DFT results

| formula | symmetry | theory | remark | result |
|---|---|---|---|---|
| C6H9N3S3 | P6_3/m, #176 | r2SCAN+rVV10 | - | conduction-band effective mass 2.10 m₀ |
| La10Si17 | Imm2, #44 | r2SCAN meta-GGA | - | mean Bader charge on lanthanum atoms 1.40 e; mean Bader charge on silicon atoms -0.82 e |
| Ti2FeAl3 | P63/mmc | r2SCAN meta-GGA | - | Al-site V_zz -1.51 ×10²¹ V/m²; EFG asymmetry parameter η at the Al site 0.46; magnitude of C_Q(Al) 5.36 MHz; maximum aluminum nuclear quadrupole resonance (NQR) frequency 1.55 MHz |
| V4Mo2In3C3 | C2/c, #15 | r2SCAN meta-GGA | - | per-atom electron population of the occupied In(5p) states 2.3; DOS-weighted average of E − E_F over occupied In 5p states -3.74 eV; per-atom electron population of the occupied C(2p) states 3.2; DOS-weighted average of E − E_F over occupied C 2p states -4.99 eV |
| Ca5Pd4In | P4/mmm, #123 | r2SCAN meta-GGA | - | Re(ε) at 633 nm -10; imaginary part of the dielectric constant at a wavelength of 633 nm 7.6 |
| Ca3Pt3In | Cmcm, #63 | r2SCAN meta-GGA | - | average volume per atom 23 Å³/atom |
| TaCo2B3 | Pnma, #62 | r2SCAN meta-GGA | - | magnetic polarization J 0.38 T; spin polarisation at the Fermi level -8 % |
| β-niobium oxynitride | - | r2SCAN meta-GGA | - | splitting of the top two valence bands 0.00 eV |
| V2W5Mo5 | C2/m, #12 | r2SCAN meta-GGA | metallic, and in good metals electrons carry most of the heat | bulk modulus divided by modulus of rigidity 2.18; longitudinal elastic wave velocity (v_l) 5.78 km/s; v_t 3.08 km/s; average sound speed v_avg 3.44 km/s; Debye temperature (Θ_D) 412 K; κ_L,min 1.1 W m⁻¹ K⁻¹ |
| Y2Fe2Al2C | C2/m, #12 | r2SCAN meta-GGA | - | log-log slope of magnetic moment versus volume 1.10; modulus of hydrostatic compression 90.6 GPa |
| HgMoCl6 | P-1, #2 | r2SCAN+U+rVV10 shifted to the HSE06 gap | - | index of refraction at 589 nm along a principal axis tilted 26° from b 2.10; 589 nm refractive index for polarization 41° off the c-axis 2.45; principal refractive index at 589 nm (34° from a) 2.61 |
| VFeCoNi | Pmmm | r2SCAN meta-GGA | - | incompressibility 184 GPa |
| SnS2 | P63/mmc | r2SCAN+rVV10 | - | Sn-site V_zz 0.85 ×10²¹ V/m²; EFG asymmetry parameter η at the Sn site 0.00; S-site V_zz -4.82 ×10²¹ V/m²; EFG asymmetry parameter η at the S site 0.00; magnitude of C_Q(S) 8.08 MHz; maximum sulfur nuclear quadrupole resonance (NQR) frequency 4.04 MHz |
| ScFePt2 | P4/mmm, #123 | r2SCAN meta-GGA | - | total DOS at the Fermi energy calculated with SOC 0.36 per eV per atom; cohesive energy per atom with spin-orbit coupling (SOC) 5.55 eV per atom |
| Sc6RuRh | I4/mmm, #139 | r2SCAN meta-GGA | - | formation energy per atom -0.4 eV per atom |
| Sc2CSb | R-3m, #166 | r2SCAN meta-GGA | - | Re(ε) at 633 nm -0.86; imaginary part of the dielectric constant at a wavelength of 633 nm 12 |
| CsLi2UCl6 | C2/c | r2SCAN+U | - | energy above the hull (EAH) 67 meV atom⁻¹; ρ 3.10 g/cm³ |
| Fe2ZrAl | Pmma | r2SCAN meta-GGA | - | Fe 3d partial density of states at the Fermi level per eV per Fe atom 0.53; Zr 4d partial density of states at the Fermi level per eV per Zr atom 0.73; Al 3p partial density of states at the Fermi level per eV per Al atom 0.29 |
| Ag3Zn | I4/mmm | r2SCAN meta-GGA | - | average Bader volume of Ag 17.4 Å^3; average Bader volume of Zn 13.8 Å^3 |
| LaRuGeN | P4/nmm, #129 | r2SCAN meta-GGA | - | absorption cross section per unit volume of a small sphere in water from 400 to 700 nm 13 μm²/μm³; absorption cross section per unit volume of a small sphere in water from 700 to 1350 nm 11 μm²/μm³ |
| Cs3CoBr5 | I4/mcm, #140 | r2SCAN+U+rVV10 | - | incompressibility 14 GPa |
| Y6Bi5Te | C2/m, #12 | r2SCAN+rVV10 | - | DOS(E_F) 0.21 per eV per atom |
| BaMnF6 | R-3m, #166 | r2SCAN+U | - | net spin moment 0.4 μ_B/atom |
| TlCaInSe3 | Cmcm, #63 | r2SCAN+rVV10 | - | per-atom electron population of the occupied Tl(6s) states 1.9; normalized first moment of the occupied Tl 6s projected density of states about the VBM -4.27 eV; per-atom electron population of the occupied Tl(6p) states 0.9; per-atom electron population of the occupied In(5s) states 1.0; normalized first moment of the occupied In 5s projected density of states about the VBM -6.12 eV; per-atom electron population of the occupied In(5p) states 1.8 |